First-principles data

BaHfCl6 (P-31c)
functional: r2SCAN+rVV10
D_calc: 3.57 g cm⁻³
E_compound − E_competing phases: 59 meV atom⁻¹
atomisation energy per atom: 4.55 eV/atom

Tl2PdI4 (P4/mmm, tetragonal)
functional: r2SCAN+rVV10
effective hole mass mh* along the direction of largest mass: 0.75 m₀
energy separation between the highest and second-highest valence bands at the VBM k-point: 0.33 eV
smallest splitting between the lowest and next conduction bands near the conduction band minimum: 2.80 eV
minimum splitting between the top two valence bands near the VBM: 0.24 eV
maximum electron or hole effective mass over all directions: 2.86 m₀
max(m*_DOS,e, m*_DOS,h): 0.70 m₀

TlAgHgI4 (I-4, tetragonal)
functional: HSE
calculated bandgap energy: 3.0 eV

Sr2PdTiO6 (C2/m)
functional: r²SCAN
static dielectric constant κ: 46